Simulation summary

We ran HSE06 on intermetallic Ta2CoAl3 (space group P63/mmc, #194) and found that its calculated band gap is 0.00 eV.

When intermetallic Ag3Cu2(110) surface (space group P4/mmm, #123) (slab thickness = 8.0 Å) is calculated with HSE06, the calculated band gap is 0.00 eV.

We ran r²SCAN+rVV10 on MoPd2 (space group R-3m) and found that its calculated band gap is 0.00 eV.

We ran LDA on intermetallic Zr3Ti2Zn(110) surface (space group P4/mmm, #123) (slab thickness = 8.6 Å) and found that its calculated band gap is 0.00 eV.

We ran LDA on WSiC2 (space group R3m) and found that its calculated band gap is 0.00 eV.

We ran HSE12 on Ba2PoMnO6(110) surface (space group Fm-3m, #225) (slab thickness = 11.6 Å) (remark: not the ground state) and found that its calculated band gap is 1.94 eV.

We ran r2SCAN on Mo3SiGe5 (space group C2) (remark: doubtful: the gap is so narrow that the bands may be crossed or inverted) and found that its calculated band gap is 0.02 eV.

We ran PBEsol on the (100) surface of Ta8Pt (space group I4/mmm) (14.4 Å film) and found that its calculated band gap is 0.00 eV.

When intermetallic Sc4Au3Sn(10-10) surface (space group R-3m, #166) (slab thickness = 6.9 Å) is calculated with HSE06, the calculated band gap is 0.00 eV.

When the (100) surface of YNiCuSi2 (space group I-4m2) (7.9 Å film) is calculated with HSE06, the calculated band gap is 0.00 eV.

When ordered Cd0.4Zn0.6S(100) surface (space group C2, #5) (slab thickness = 4.4 Å) is calculated with PBEsol, the calculated band gap is 1.24 eV.

When the magnesium gold indium germanide Mg3Au2In2Ge2 (space group Cm, #8) is calculated with HSE06, the calculated band gap is 0.00 eV.